DFT results

interstitial molecular N2 in amorphous In-Ga-Zn-O with In:Ga:Zn of 2:1:3, mean over sites beside voids; r²SCAN (remark: a learned potential made the glass; not checked against measurements; a lower hop is often missed; one hop doesn't show how mobile it is); lowest single-hop diffusion barrier for N2 (q = 0) 1.70 eV
O_i in a-Ga-Zn-O (Ga:Zn = 5:1), mean over sites; HSE (remark: a learned potential made the glass; not checked against measurements; a lower hop is often missed); lowest single-hop barrier (charge -2, the spare oxide ion moves on) 1.04 eV
substitutional H on an O site in amorphous indium silicon oxide (In/Si = 5/1), mean over sites; HISS (remark: a learned potential made the glass; not checked against measurements; in r2SCAN it would probably ionise first at some sites); easiest single-hop barrier for conversion of metal-bound hydrogen to hydroxyl, charge state +1 1.41 eV; lowest elementary-step migration energy of metal-bound H to another metal, charge +1 1.46 eV
amorphous indium silicon zinc oxide (In:Si:Zn = 3:1:2 in atomic ratio) with interstitial hydrogen, mean over sites; r²SCAN (remark: a learned potential made the glass; not checked against measurements); minimum one-hop energy barrier, proton to another O atom, q = +1 0.68 eV